First-principles data

Experiment gives NdB6 (Pm-3m) a C11 of 469 GPa (single crystal, 200 K, ultrasonic), a C12 of 73 GPa (single crystal, 200 K, ultrasonic) and a C44 of 59 GPa (single crystal, 200 K, ultrasonic). According to MACE-MPA-0 (machine-learned potential), neodymium boride (NdB<sub>6</sub>) [Pm-3m, no. 221] has a shear modulus (Hill average) of 90.64 GPa, a Young's modulus (Hill average) of 236.2 GPa, an elastic constant C11 of 404.2 GPa, an elastic constant C12 of 97.89 GPa and an elastic constant C44 of 62.89 GPa. At the PET-OMat-S (machine-learned potential) level, samarium oxide (SmO) [Fm-3m, no. 225] shows a shear modulus (Hill average) of 80.23 GPa, a Young's modulus (Hill average) of 203.3 GPa, an elastic constant C11 of 302.3 GPa, an elastic constant C12 of 67.23 GPa and an elastic constant C44 of 61.86 GPa. At the PBE+D3(BJ) level, LiOH [R3m] shows a shear modulus (Hill average) of 27.44 GPa, a Young's modulus (Hill average) of 70.01 GPa and an energy relative to the Cmcm structure of -12.44 meV/atom. According to SevenNet-0 (machine-learned potential), zinc titanium oxide (ZnTiO<sub>3</sub>) [R-3c, no. 167] has a shear modulus (Hill average) of 83.98 GPa, a Young's modulus (Hill average) of 221.1 GPa, an elastic constant C11 of 365.8 GPa, an elastic constant C12 of 186.0 GPa, an elastic constant C13 of 130.0 GPa and an elastic constant C33 of 244.8 GPa.